Calculated properties

Crystal & System & Method & Remark & Initial-state In 1s core-level binding energy shift relative to the In average in the defect-free film [eV] & In 1s binding energy shift in the initial-state approximation, relative to the same atom without the defect [eV] \\
\hline
InGaZnO$_4$ (amorphous, low density, 5.53 g/cm³) & In atom (bonded to 6 O; to 5 O without the defect; 3.63 Å from the defect) at an O vacancy (charge 0; the missing O was bonded to 1 In, 2 Ga and 1 Zn; nearest metals Ga at 1.7 Å, Zn at 1.8 Å, In at 2.4 Å, Ga at 2.5 Å and Ga at 3.4 Å) & r2SCAN & not checked against measurements; a learned potential made the glass; with the core hole its sign may differ & -0.17 & -0.04 \\